Calculated properties

Q: What does DFT-LDA give for a sheet of PVS4 in C2/m (2 layers) (remark: doubtful)?
A: The work function φ is 5.27 eV.

Q: What does TM give for the (100) TiV5 surface in Cmmm (thickness t = 4.3 Å)?
A: The work function φ is 4.46 eV.

Task: estimate the r²SCAN+SOC result for the (110) surface of Co2ZnGe in P4/mmm (4.0 Å film).
Answer: work function φ 4.60 eV

Task: estimate the r²SCAN result for the (001) surface of Fe in Fm-3m (6.8 Å film).
Answer: work function φ 4.96 eV
In the lab, Fe (Im-3m) shows a work function of 4.4 eV ((001) face, approximate value).

Q: What does DFT-LDA give for the (10-11) surface of AlB2-type YB2 in P6/mmm (15.9 Å film)?
A: The work function φ is 3.50 eV.

Task: estimate the HSE result for the (010) YPd6Zn5 surface in Cmmm (thickness t = 18.5 Å).
Answer: work function φ 4.14 eV

Q: What does HSEsol give for a (110) film of Cs2TlMnCl6 (about 8 Å thick (on the ordered crystal's own axes), with I for the outermost Cl) (remark: doubtful: this k-mesh is coarse for a metal)?
A: The work function φ is 5.88 eV.

Task: estimate the r²SCAN+rVV10 result for the (11-20) Mo2CoNiSi2 surface in R3m (thickness t = 3.9 Å).
Answer: work function φ 4.76 eV

Q: What does GGA-PBEsol give for the (111) Cs2WBr6 surface in Fm-3m (thickness t = 18.3 Å)?
A: The work function φ is 4.05 eV.

Task: estimate the HSE result for the (10-10) La3RhPt2Sn3 surface in P-62m (thickness t = 19.7 Å).
Answer: work function φ 2.70 eV

Task: estimate the OFR2 result for the (10-10) ScPd2AgGa2 surface in P-3m1 (thickness t = 7.6 Å).
Answer: work function φ 4.50 eV

Task: estimate the HSE result for the (10-11) RuCu2Al6 surface in P-3m1 (thickness t = 9.9 Å).
Answer: work function φ 4.01 eV

Task: estimate the rMGGAC result for the (100) surface of Mg2Ru2P in P4/mbm (12.0 Å film).
Answer: work function φ 3.41 eV

Task: estimate the r²SCAN result for the (10-10) surface of δ-Pd2Al3 in P-3m1 (10.9 Å film).
Answer: work function φ 4.61 eV

Task: estimate the PBEsol+D3(BJ) result for a (110) film of Rb3Bi (about 10 Å thick, with K for the outermost Rb).
Answer: work function φ 2.79 eV

Q: What does PBEsol+SOC give for the (110) NaCl-type CeSb surface (thickness t = 13.3 Å)?
A: The work function φ is 3.32 eV.

Task: estimate the GGA-PBEsol result for the (010) surface of MgZr3Pt2PdAl2 in Amm2 (18.6 Å film).
Answer: work function φ 3.96 eV

Task: estimate the r²SCAN result for a (101) surface slab of Hf3Zn2In (thickness ≈ 12 Å, indexed as {301} in the underlying tetragonal cell, Al substituted for the outermost Zn).
Answer: work function φ 4.11 eV

Task: estimate the HSE12 result for the (100) surface of CaLa2O2 in I4/mmm (8.2 Å film).
Answer: work function φ 2.46 eV

Q: What does GAM give for the (11-20) surface of SrIrNiZn in R3m (4.2 Å film)?
A: The work function φ is 3.81 eV.

Task: estimate the HISS+SOC result for the (100) surface of Nb2Pd in Fmmm (7.2 Å film).
Answer: work function φ 3.73 eV

Q: What does HSE give for the (001) Mg4Pt2Ga3 surface in C2/m (thickness t = 10.9 Å)?
A: The work function φ is 3.65 eV.

Task: estimate the r²SCAN result for the (100) surface of YGeS in P4/nmm (11.2 Å film).
Answer: work function φ 4.28 eV

Q: What does BEEF-vdW give for the (10-10) SrAu6Si surface in R-3m (thickness t = 9.7 Å)?
A: The work function φ is 4.43 eV.

Task: estimate the GGA-PBEsol result for a (100) surface slab of Ir3Co (≈8 Å thick, Co → Ni substitution at the outermost Co sites).
Answer: work function φ 5.49 eV

Task: estimate the HISS result for the (100) surface of NaSr3Sb2H in Immm (11.8 Å film).
Answer: work function φ 3.30 eV

Task: estimate the GGA-PBEsol result for a (010) surface slab of RuPdO4 (thickness ≈ 10 Å, indexed as {110} in the underlying tetragonal cell, N substituted for the outermost O).
Answer: work function φ 5.75 eV

Q: What does HSE give for the (10-10) surface of SrRh2Zn in R-3m (7.6 Å film)?
A: The work function φ is 3.62 eV.

Task: estimate the r²SCAN+rVV10 result for the (10-10) surface of Fe6Ge2P in P-62m (21.8 Å film).
Answer: work function φ 4.63 eV

Q: What does GGA-PBEsol give for the (100) ZrPS surface in P4/nmm (thickness t = 5.3 Å)?
A: The work function φ is 4.09 eV.

Task: estimate the GGA-PBEsol result for the (010) surface of TiRu6Si5 in Cmmm (12.4 Å film).
Answer: work function φ 5.00 eV

Q: What does GGA-PBEsol give for the (001) Fe5Ni6Ge surface in Immm (thickness t = 10.5 Å)?
A: The work function φ is 4.73 eV.